First-principles data

With r2SCAN meta-GGA, we obtain for Ag3BiTe4 [I4/mmm, tetragonal] a crystal density of 7.935 g/cm³, an average nearest-neighbor distance of 2.952 Å, an a-axis lattice constant of 6.049 Å, a lattice constant c of 11.93 Å and a mean distance d_avg of the 6 nearest atoms from the Ag site of 3.001 Å. Calculations on GaSnIO6 [P312] with SevenNet-l3i5 (machine-learned potential) yield a B0 of 81 GPa. Calculations on Mn2FeGa [P4/mmm, tetragonal] with PBEsol+SOC yield a calculated electronic band gap of 0.00 eV. Measurements on unstrained AlN (adamantine, P63mc) find a band gap of 6.2 eV (300 K). With HSE06 hybrid DFT, we obtain for wurtzite AlN (+1% strain along [0001], no Poisson relaxation) a calculated minimum direct band gap of 5.582 eV. With HSE06 hybrid DFT, we obtain for ScNi5 [F-43m, cubic] (-0.8% (111) biaxial strain) (remark: without LO-TO splitting) a highest phonon wavenumber at q = 0 (without LO–TO splitting) of 406 cm^-1. Calculations on Sr2NiCuSb2 [P-6m2, hexagonal] with r2SCAN+rVV10 yield a DOS within ~0.2 eV of EF of 0.546 states/eV per atom. Calculations on CdZn5S4Se2 [P3m1] with HSE06 hybrid DFT yield a calculated electronic band gap of 2.50 eV. Calculations on Ti4Fe [I4/m, tetragonal] with HSE06 hybrid DFT yield a B0 of 144 GPa. Calculations on PbO [Imm2, orthorhombic] (ε_biax = +1.6% in the (001) plane, all other strains zero) with r2SCAN meta-GGA (remark: doubtful: two programs disagree under PBEsol) yield a maximum first-shell Pb–neighbour separation r_max of 2.764 Å. Calculations on ZrSn2Se4Te2 [P3m1] with r2SCAN+D3(BJ) (remark: without LO-TO splitting) yield a highest phonon wavenumber at q = 0 (without LO–TO splitting) of 247 cm^-1. Calculations on In4B3Sb3As4 [R3m, rhombohedral] with PET-OMat-S (machine-learned potential) (remark: without LO-TO splitting) yield a highest phonon wavenumber at q = 0 (without LO–TO splitting) of 592 cm^-1. With HSE06 hybrid DFT, we obtain for Zn2As2O7 [C2/c, monoclinic] a calculated electronic band gap of 4.24 eV. With DD-PBE0, we obtain for GaAl5As6 [Pmm2] a calculated minimum direct band gap of 1.939 eV. In the lab, unstrained GaP (zincblende, F-43m) shows a static permittivity of 11.1 (298 K). Calculations on wurtzite GaP [P63mc] (+1.5% biaxial strain in the (10-10) plane, other dimensions held) with r2SCAN+D3(BJ)-ATM yield a static εr of 11.3. With HSE06 hybrid DFT, we obtain for Mg2Hg2TeSe3 [Cm, monoclinic] a crystal density of 5.746 g/cm³, an average nearest-neighbor distance of 2.633 Å, an a-axis lattice constant of 14.51 Å, a cell parameter along the b axis of 4.397 Å, a lattice constant c of 7.503 Å and a lattice angle β of the conventional cell of 100.4 °. With PET-MAD-S 1.6 (machine-learned potential), we obtain for RbCsCaH4 [I4mm, tetragonal] (remark: without LO-TO splitting) a highest phonon wavenumber at q = 0 (without LO–TO splitting) of 1098 cm^-1. Calculations on CaCd2Zn2S5 [R3m] with HSE06 hybrid DFT yield a calculated minimum direct band gap of 2.425 eV. Calculations on FrTl2NbS4 [I-42m, tetragonal] (-1.6% uniaxial deformation along [110]) with r2SCAN meta-GGA (remark: without LO-TO splitting) yield a highest phonon wavenumber at q = 0 (without LO–TO splitting) of 419 cm^-1. As measured, unstrained LaMnSi (PbFCl type, P4/nmm) has a saturation moment per atom of 0.08 μB. Calculations on LaMnSi [P4/nmm, tetragonal] (same cell size and shape as LaMnGe) with PBEsol+SOC yield a net magnetization of 0.57 μ_B/atom. With HSE03, we obtain for FePt2Ni [P4/mmm, tetragonal] (ε_biax = +1% in the (001) plane, all other strains zero) a calculated electronic band gap of 0.00 eV. In the lab, FeCo (CsCl type (B2), Pm-3m) shows a saturation moment per atom of 2.35 μB (atomically ordered). With r2SCAN meta-GGA, we obtain for FeCo [Amm2, orthorhombic] (remark: doubtful: it relaxed to a cell whose proportions differ from the given one's by over 8%) a net magnetization of 2.30 μ_B/atom. Calculations on LiNbRhTl [F-43m, cubic] with PET-MAD-S 1.6+D3(BJ) (machine-learned potential) yield an atomic volume of 15.9 Å³/atom. When ZnO (phase not stated) is measured, the band gap is 3.37 eV (direct, bulk, approximate). Calculations on ZnO [P6_3mc, hexagonal] with WC yield a calculated electronic band gap of 0.63 eV. With r2SCAN+D4, we obtain for Na4InI5 [Immm, orthorhombic] (remark: doubtful) a me* of 0.34 m_e.